Computed values

r2SCAN on r2SCAN+rVV10 geometries predicts that a C atom (in C9H23HfN2O; bonded to H, O and 2 C) of the adsorbed product of the step O-Hf(NEtMe)3* + iPrOH → O-Hf(NEtMe)2(OiPr)* + HNEtMe (earlier: Hf(NEtMe)4 binds at O-H and loses NEtMe as HNEtMe) on α-cristobalite SiO2(101) with 4.9 single silanols per nm² (coverage 0.61 per nm²) (remark: the product may have lower forms) has a Bader effective charge of carbon in the ground state of 0.57 e, a C Bader charge (core-hole state, incl. hole charge) of -0.54 e and an adsorbate Bader electron gain in the core-hole state (overstates charge transfer) of 0.08.